Computed values

the study of a defect (r²SCAN, against HSE06's band edges) gives O vacancy in Hf3GeO8 [P-43m] a defect's formation energy in mid-gap, under the growth that favours it of 1.68 eV. the study of a defect (r²SCAN+rVV10, against HSE06's band edges) gives interstitial H in Sn2SeI2 [R-3m] a defect's formation energy in mid-gap, under the growth that favours it of 1.46 eV. the study of a defect (r²SCAN, against HSE06's band edges) predicts that a hydrogen interstitial defect in calcium indium oxide [Fd-3m] has a defect's formation energy in mid-gap, under the growth that favours it of 0.33 eV. the study of a defect (r²SCAN, against HSE06's band edges) gives a nickel dopant on a copper site in As4 Ca2 Cu6 Li4 S13 [I-42m] a defect's formation energy in mid-gap, under the growth that favours it of 0.86 eV. the study of a defect (r²SCAN+rVV10, against HSE06's band edges, with one trapped carrier's self-interaction removed) gives a lithium dopant on a magnesium site in magnesium selenide [P6$_3$/mmc] a defect's formation energy in mid-gap, under the growth that favours it of -0.33 eV. the study of a defect (r²SCAN+rVV10, against HSE06's band edges) predicts that interstitial H in Se4S [C2] has a defect's formation energy in mid-gap, under the growth that favours it of 1.20 eV. the study of a defect (r²SCAN, against HSE06's band edges) predicts that a nickel dopant on a zirconium site in Al2 N4 Zn1 Zr1 [Pc] has a defect's formation energy in mid-gap, under the growth that favours it of 3.61 eV. the study of a defect (r²SCAN+rVV10, against HSE06's band edges, with one trapped carrier's self-interaction removed) predicts that a zinc dopant on an aluminum site in Al2 S1 Te2 [Imm2] has a defect's formation energy in mid-gap, under the growth that favours it of 0.65 eV. the study of a defect (r²SCAN, against HSE06's band edges) predicts that a hydrogen interstitial defect in chalcopyrite magnesium silicon arsenide has a defect's formation energy in mid-gap, under the growth that favours it of 1.69 eV. the study of a defect (r²SCAN, against HSE06's band edges) gives a silver dopant on a strontium site in O6 Sb2 Sr3 [R-3] a defect's formation energy in mid-gap, under the growth that favours it of 2.70 eV. the study of a defect (r²SCAN, against HSE06's band edges) predicts that a chromium dopant on a magnesium site in Mg4 O5 Zn1 [I4/m] has a defect's formation energy in mid-gap, under the growth that favours it of 0.04 eV. the study of a defect (r²SCAN, against HSE06's band edges) gives a hydrogen interstitial defect in Al2 P1 Sb1 [I-42d] a defect's formation energy in mid-gap, under the growth that favours it of 1.73 eV. the study of a defect (r²SCAN, against HSE06's band edges) predicts that a hydrogen interstitial defect in Ca2 Li2 Mg1 Sn2 Te6 [R-3m] has a defect's formation energy in mid-gap, under the growth that favours it of 1.48 eV. the study of a defect (r²SCAN, against HSE06's band edges) predicts that a sodium dopant on a strontium site in N4 Sn1 Sr4 [P-1] has a defect's formation energy in mid-gap, under the growth that favours it of 1.39 eV. the study of a defect (r²SCAN+rVV10, against HSE06's band edges) predicts that a zinc dopant on a gallium site in Al1 As10 Ga7 In2 [P1] has a defect's formation energy in mid-gap, under the growth that favours it of -0.20 eV. the study of a defect (r²SCAN, against HSE06's band edges) predicts that a nickel dopant on a copper site in Al1 Be1 Cu1 Mg1 S4 [I-4] has a defect's formation energy in mid-gap, under the growth that favours it of 0.45 eV. the study of a defect (r²SCAN, against HSE06's band edges) predicts that a sodium interstitial defect in Be2 Ga1 N4 P1 [I-4] has a defect's formation energy in mid-gap, under the growth that favours it of 5.93 eV and a mid-gap cost of interstitial Na from its element of 5.70 eV. the study of a defect (r²SCAN+rVV10, against HSE06's band edges, with one trapped carrier's self-interaction removed) predicts that a phosphorus dopant on a sulfur site in Al1 Cd2 Li1 S6 Zn2 [I-42d] has a defect's formation energy in mid-gap, under the growth that favours it of 0.92 eV. the study of a defect (r²SCAN+rVV10, against HSE06's band edges) predicts that a hydrogen interstitial defect in Ba3 Bi1 Li1 Te2 [Cmce] has a defect's formation energy in mid-gap, under the growth that favours it of 0.84 eV. the study of a defect (r²SCAN+rVV10, against HSE06's band edges, with one trapped carrier's self-interaction removed) predicts that Na on Cd's site in Cd3Se2S [Cc] has a defect's formation energy in mid-gap, under the growth that favours it of 0.68 eV. the study of a defect (r²SCAN, against HSE06's band edges) gives a silver interstitial defect in Al2 La2 O9 Sr1 Ti1 [P3c1] a defect's formation energy in mid-gap, under the growth that favours it of 6.81 eV and a mid-gap cost of interstitial Ag from its element of 6.81 eV. the study of a defect (r²SCAN, against HSE06's band edges) gives N on O's site in RaSiO3 [C2/c] a defect's formation energy in mid-gap, under the growth that favours it of 1.69 eV. the study of a defect (r²SCAN+rVV10, against HSE06's band edges) predicts that interstitial H in LiTlBa2Te3 [Cmce] has a defect's formation energy in mid-gap, under the growth that favours it of 1.14 eV. the study of a defect (r²SCAN, against HSE06's band edges, with one trapped carrier's self-interaction removed) gives a lithium dopant on a zinc site in Al1 Be2 Cu1 Mg4 Te20 Zn12 [I-4] a defect's formation energy in mid-gap, under the growth that favours it of -0.16 eV.